DFT results

Formula  Symmetry  Case  Theory  Surface energy γ [J m⁻²]
CsBa₂PtAg₅(0001) surface  P6̄m2  different surface termination  DFT (r2SCAN)  0.41